Calculated properties

bare GaN(112̄0), neutral C atom on N's site, 1.14 nm² cell by r2SCAN+rVV10 -> average C–host bond length in the topmost atomic layer 1.93 Å, average carbon–host bond length (carbon in the second atomic layer) 1.96 Å, bond length averaged over all bonds from a third-atomic-layer C atom to the host lattice 1.98 Å, mean length of the C atom's bonds to the host (in the fourth atomic layer) 1.97 Å, mean length of the C atom's bonds to the host (in the fifth atomic layer) 1.97 Å
bare AlN (112̄0) surface, neutral C atom on N's site, 1.07 nm² cell by r2SCAN+rVV10 -> mean length of the C atom's bonds to the host (in the top atomic layer) 1.93 Å, mean length of the C atom's bonds to the host (in the second atomic layer) 1.96 Å, mean length of the C atom's bonds to the host (in the third atomic layer) 1.96 Å, mean length of the C atom's bonds to the host (in the fourth atomic layer) 1.96 Å, mean length of the C atom's bonds to the host (in the fifth atomic layer) 1.96 Å
H-passivated Si(111), neutral C atom on Si's site, 1.15 nm² cell by r2SCAN+rVV10 -> average C–host bond length in the topmost atomic layer 2.00 Å, average carbon–host bond length (carbon in the second atomic layer) 1.98 Å, bond length averaged over all bonds from a third-atomic-layer C atom to the host lattice 2.00 Å, mean length of the C atom's bonds to the host (in the fourth atomic layer) 2.02 Å, mean length of the C atom's bonds to the host (in the eighth atomic layer) 2.02 Å